Simulation summary

Formula & Case & Method & Remark & Harmonic O-H stretching frequency [cm⁻¹] & Oxygen–hydrogen bond length [angstrom] & Bader charge on H [e] \\
\hline
amorphous indium germanium oxide (In:Ge = 5:1 in atomic ratio) with interstitial hydrogen & -1 charge state, OH with O bonded to In×3 (2.23/2.30/2.37 Å), d(H···O) = 2.46 Å to the next O & DFT-r2SCAN & a learned potential made the glass; this method's wavenumbers just missed their lab check & 3697 & 0.969 & 0.58 \\
interstitial H in amorphous In-W-Zn oxide (In:W:Zn = 3:1:2) & charge -1, as a hydroxyl whose O is bonded to Zn at 2.03 Å, Zn at 2.05 Å, In at 2.43 Å, with the next O 2.55 Å from H & DFT-r2SCAN & a learned potential made the glass; this method's wavenumbers just missed their lab check & 3670 & 0.971 & 0.58 \\
amorphous indium magnesium oxide (In:Mg = 5:1 in atomic ratio) with interstitial hydrogen & -1 charge state, OH with O bonded to In×3 (2.19/2.26/2.64 Å), d(H···O) = 2.12 Å to the next O & DFT-r2SCAN & a learned potential made the glass; this method's wavenumbers just missed their lab check & 3491 & 0.980 & 0.59 \\
interstitial H in a non-crystalline In-Al-Zn mixed oxide (In:Al:Zn = 3:1:2 by moles of metal) & charge +1, H bonded to an O whose neighbours are Zn at 2.01 Å, In at 2.24 Å, In at 2.26 Å, next O at 1.78 Å from the H & DFT-r2SCAN & a learned potential made the glass; this method's wavenumbers just missed their lab check & 3271 & 0.989 & 0.62 \\
amorphous indium antimony oxide (In:Sb = 5:1 in atomic ratio) with interstitial hydrogen & -1 charge state, OH with O bonded to In×3 (2.19/2.23/2.34 Å), d(H···O) = 1.35 Å to the next O & DFT-r2SCAN & a learned potential made the glass; this method's wavenumbers just missed their lab check & 2349 & 1.035 & 0.63 \\
amorphous indium tungsten oxide (In:W = 5:1 in atomic ratio) with interstitial hydrogen & -1 charge state, OH with O bonded to In×3 (2.09/2.27/2.49 Å), d(H···O) = 1.97 Å to the next O & DFT-r2SCAN & a learned potential made the glass; this method's wavenumbers just missed their lab check & 3544 & 0.976 & 0.61 \\
interstitial H in a non-crystalline In-Hf-Zn mixed oxide (In:Hf:Zn = 3:1:2 by moles of metal) & +1 charge, hydroxyl H on an O linked to Zn at 1.99, 2.10 Å and In at 2.28 Å, next O at 1.95 Å from H & DFT-r2SCAN & a learned potential made the glass; this method's wavenumbers just missed their lab check & 3548 & 0.976 & 0.59 \\
interstitial H in a non-crystalline In-Ga-Mg mixed oxide (In:Ga:Mg = 1:1:1 by moles of metal) & charge +1, H bonded to an O whose neighbours are Mg at 2.15 Å, In at 2.18 Å, In at 2.20 Å, next O at 1.57 Å from the H & DFT-r2SCAN & a learned potential made the glass; this method's wavenumbers just missed their lab check & 2581 & 1.026 & 0.62 \\
amorphous indium silicon oxide (In:Si = 14:1 in atomic ratio) with interstitial hydrogen & +1 charge state, OH with O bonded to In×3 (2.11/2.24/2.51 Å), d(H···O) = 1.53 Å to the next O & DFT-r2SCAN & a learned potential made the glass; this method's wavenumbers just missed their lab check & 2650 & 1.019 & 0.63 \\
interstitial H in amorphous In2O3 (in cells of 150 atoms) & +1 charge state, OH with O bonded to In×3 (2.12/2.16/2.41 Å), d(H···O) = 1.5 Å to the next O & DFT-r2SCAN & a learned potential made the glass; this method's wavenumbers just missed their lab check & 2666 & 1.016 & 0.63 \\
interstitial H in a non-crystalline In-Sn-Zn mixed oxide (In:Sn:Zn = 4:1:1 by moles of metal) & total charge +1, hydroxyl with metal–O distances 2.03 Å (Zn), 2.18 Å (In), 2.23 Å (Sn), H lying 1.75 Å from the nearest other O & DFT-r2SCAN & a learned potential made the glass; this method's wavenumbers just missed their lab check & 3198 & 0.992 & 0.64 \\